Calculated properties

r²SCAN run on B2GeOs4ReTa2 in #127, (110)-oriented surface finished: work function = 4.46 eV
r²SCAN run on CrB-type BTa, (111)-oriented surface finished: work function = 4.33 eV; vs measured: BTa (Cmcm): work function = 2.89 eV
r²SCAN run on FeNiSi4 in #123, (112)-oriented surface, non-spin-polarized finished: work function = 4.84 eV
r²SCAN run on AlLi2Pd in #131, (100)-oriented surface finished: work function = 2.77 eV
rev-vdW-DF2 run on BiSe6Sn5 in #11, (100)-oriented surface finished: work function = 3.98 eV
r²SCAN run on CaMoO3 in #62, (121)-oriented surface finished: work function = 3.36 eV
r²SCAN run on B2CaRu2 in #70, (010)-oriented surface finished: work function = 3.96 eV
r2SCAN+rVV10 run on GaIn3Ni8TaTe8 in #194, (10-10)-oriented surface, non-spin-polarized finished: work function = 4.48 eV
r²SCAN run on Ir3P3Pt5 in #47, (001)-oriented surface finished: work function = 5.59 eV
r²SCAN run on AuMnSn in #216, (100)-oriented surface finished: work function = 4.43 eV
r2SCAN+rVV10 run on O19Sc20 in #87, (120)-oriented surface finished: work function = 2.51 eV
r²SCAN run on GdB2 in P6/mmm, (11-22) surface finished: work function = 2.92 eV
r²SCAN run on CuGa4Li2 in #123, (110)-oriented surface finished: work function = 3.93 eV
r2SCAN+rVV10 run on Ac2AgS in #63, (101)-oriented surface finished: work function = 2.70 eV
r²SCAN run on B3Co2NiTaW2 in #62, (012)-oriented surface, non-spin-polarized finished: work function = 4.74 eV
r²SCAN run on Au2B2LuNaPt6 in #191, (10-11)-oriented surface finished: work function = 4.56 eV
r²SCAN run on Ga2HfLiRh4 in #123, (113)-oriented surface finished: work function = 4.04 eV
r²SCAN run on Al5Re3Sm4 in #20, (310)-oriented surface finished: work function = 3.62 eV
DFT-LDA run on C2TaZr in #166, (10-14)-oriented surface finished: work function = 3.82 eV
r2SCAN+rVV10 run on CsCl-type LuPd, (110)-oriented surface finished: work function = 3.56 eV
r²SCAN run on A15 GaMo3, (111)-oriented surface finished: work function = 4.11 eV
r2SCAN+rVV10 run on C9CsGaTe2 in #12, (001)-oriented surface finished: work function = 4.31 eV
r²SCAN run on BNTi2 in #194, (0001)-oriented surface finished: work function = 4.82 eV
r²SCAN run on V3Co2B4 in Immm, (170) surface finished: work function = 4.56 eV
r²SCAN run on NbO4Ru in #14, (11-1)-oriented surface finished: work function = 5.26 eV
GGA-PBEsol run on VPt8 in I4/mmm, (211) surface finished: work function = 5.19 eV
r²SCAN run on OSn2Ti6 in #164, (20-21)-oriented surface finished: work function = 3.88 eV
r²SCAN run on C3GeTa4 in #194, (10-10)-oriented surface finished: work function = 3.65 eV
r²SCAN run on Cu3As in I-43d, (100) surface finished: work function = 4.85 eV
r²SCAN run on Pt14CuGe in P-1, (-122) surface finished: work function = 5.58 eV
r²SCAN run on Ru2B in P-3m1, (01-13) surface finished: work function = 4.65 eV
r²SCAN run on Cu2GaPd5 in #123, (312)-oriented surface finished: work function = 4.69 eV